Simulation summary

Task: estimate the DFT-r2SCAN result for monoclinic Mg4CdZnO6 (P2/m).
Answer: effective mass of electrons 0.33 m0

Q: What does DFT-r2SCAN give for monoclinic ordered LiSn0.5Ge0.5Se2 (Cm)?
A: The effective mass of electrons is 0.44 m0.

Task: estimate the DFT-PBEsol result for Ca2Sc2O5 (C2/m).
Answer: effective mass of electrons 0.85 m0

Q: What does HISS give for orthorhombic AlB3As2P2 (Fmm2)?
A: The effective mass of electrons is 0.31 m0.

Task: estimate the DFT-r2SCAN result for MgSiF6 (Fm-3m).
Answer: effective mass of electrons 0.58 m0

Task: estimate the DFT-PBEsol result for ZnReO3 (R-3).
Answer: effective mass of electrons 1.31 m0

Q: What does DFT-PBEsol give for triclinic ordered ZnGe0.5Si0.5Sb0.5P1.5 (P1) (remark: doubtful)?
A: The effective mass of electrons is 0.35 m0.

Task: estimate the r2SCAN+D3(BJ) result for rhombohedral Ge3H12GaN (R3m) (remark: doubtful).
Answer: effective mass of electrons 1.35 m0